Mn2HfTeO8 [Cmmm, no. 65], ferromagnetic (001) sheets with alternating magnetization by DFT-PBEsol (remark: doubtful) => calculated band gap 0.17 eV